CoGa₂Al [Cmcm] | r2SCAN | charge-current spin polarization P_j (majority spin positive): 0.00 % | min. plasma freq. over all directions: 3.49 eV | max. eigenvalue of the ω_p tensor: 3.70 eV | resistivity–mean free path product: 21.1 10⁻¹⁶ Ω m² | ρλ figure of merit along the optimum axis: 20.5 10⁻¹⁶ Ω m² | resistivity–mean free path product along the least favorable axis: 21.9 10⁻¹⁶ Ω m²
cubic Laves phase LaAl₂ [Fd3̄m] | r2SCAN | charge-current spin polarization P_j (majority spin positive): 0.00 % | min. plasma freq. over all directions: 3.83 eV | max. eigenvalue of the ω_p tensor: 3.83 eV | resistivity–mean free path product: 16.2 10⁻¹⁶ Ω m² | ρλ figure of merit along the optimum axis: 16.2 10⁻¹⁶ Ω m² | resistivity–mean free path product along the least favorable axis: 16.2 10⁻¹⁶ Ω m²
Fe₃Al₄ [C2/m] | r2SCAN | charge-current spin polarization P_j (majority spin positive): 0.00 % | min. plasma freq. over all directions: 1.09 eV | max. eigenvalue of the ω_p tensor: 1.82 eV | resistivity–mean free path product: 47.5 10⁻¹⁶ Ω m² | ρλ figure of merit along the optimum axis: 39.6 10⁻¹⁶ Ω m² | resistivity–mean free path product along the least favorable axis: 76.4 10⁻¹⁶ Ω m²
τ-MnAl [P4/mmm] | r2SCAN | charge-current spin polarization P_j (majority spin positive): 0.00 % | min. plasma freq. over all directions: 3.32 eV | max. eigenvalue of the ω_p tensor: 5.44 eV | resistivity–mean free path product: 15.2 10⁻¹⁶ Ω m² | ρλ figure of merit along the optimum axis: 9.4 10⁻¹⁶ Ω m² | resistivity–mean free path product along the least favorable axis: 22.2 10⁻¹⁶ Ω m²
ReRh [Pnma] | r2SCAN | charge-current spin polarization P_j (majority spin positive): 0.00 % | min. plasma freq. over all directions: 4.80 eV | max. eigenvalue of the ω_p tensor: 5.52 eV | resistivity–mean free path product: 9.7 10⁻¹⁶ Ω m² | ρλ figure of merit along the optimum axis: 8.6 10⁻¹⁶ Ω m² | resistivity–mean free path product along the least favorable axis: 10.8 10⁻¹⁶ Ω m²
Ta₂IrAl₃ [Cmcm] | r2SCAN | charge-current spin polarization P_j (majority spin positive): 0.00 % | min. plasma freq. over all directions: 1.92 eV | max. eigenvalue of the ω_p tensor: 2.34 eV | resistivity–mean free path product: 32.3 10⁻¹⁶ Ω m² | ρλ figure of merit along the optimum axis: 26.3 10⁻¹⁶ Ω m² | resistivity–mean free path product along the least favorable axis: 39.1 10⁻¹⁶ Ω m²
Hf₃W₂NiCu₃ [I4mm] | r2SCAN | charge-current spin polarization P_j (majority spin positive): 0.00 % | min. plasma freq. over all directions: 1.85 eV | max. eigenvalue of the ω_p tensor: 4.57 eV | resistivity–mean free path product: 15.8 10⁻¹⁶ Ω m² | ρλ figure of merit along the optimum axis: 11.5 10⁻¹⁶ Ω m² | resistivity–mean free path product along the least favorable axis: 65.7 10⁻¹⁶ Ω m²
Ta3Co6Ga2Al [Immm] | r2SCAN | charge-current spin polarization P_j (majority spin positive): 100 % | min. plasma freq. over all directions: 2.93 eV | max. eigenvalue of the ω_p tensor: 3.15 eV | resistivity–mean free path product: 27.1 10⁻¹⁶ Ω m² | ρλ figure of merit along the optimum axis: 26.1 10⁻¹⁶ Ω m² | resistivity–mean free path product along the least favorable axis: 29.4 10⁻¹⁶ Ω m²
ScOs₅Al₇ [I4mm] | r2SCAN | charge-current spin polarization P_j (majority spin positive): 0.00 % | min. plasma freq. over all directions: 2.11 eV | max. eigenvalue of the ω_p tensor: 3.52 eV | resistivity–mean free path product: 19.6 10⁻¹⁶ Ω m² | ρλ figure of merit along the optimum axis: 15.4 10⁻¹⁶ Ω m² | resistivity–mean free path product along the least favorable axis: 43.6 10⁻¹⁶ Ω m²